DFT results

Within DFT (r2SCAN), Ba₂PdMoTe₄ in P1, no. 1 is found to have a density ρ of 5.91 g/cm3, a ΔE vs. competing phases of 83 meV atom⁻¹, a cohesive energy of 4.01 eV per atom and a density of states at the Fermi level of 0.16 per eV per atom.

Ba₄CdScRuMoO₁₂ in Pmmn, no. 59 was studied in r2SCAN+U+rVV10, where its volume per atom equals 13.9 Å^3/atom.

SrZn₂MoN₄ in I4̄2m, no. 121 was studied in DFT (r2SCAN), where its net spin moment equals 0.00 Bohr magnetons per atom.

Within DFT (r2SCAN), K₃OsNb₂O₉ in P3̄m1, no. 164 is found to have an E(trial's own order) − E(lowest order found, collinear or not) of 23.4 meV per magnetic atom, an energy gain of noncollinear order at fixed geometry of 13.5 meV per magnetic atom, an angle between the nearest non-collinear spins of 120 degrees, a stabilisation energy of non-collinear magnetic order with respect to the lowest-energy collinear order of 12.8 meV per magnetic atom, an E(lowest coplanar or collinear) − E(noncoplanar) of 0.0 meV per magnetic atom and an energy of the FM state above the lowest magnetic order (collinear or noncollinear) of 205 meV per magnetic atom.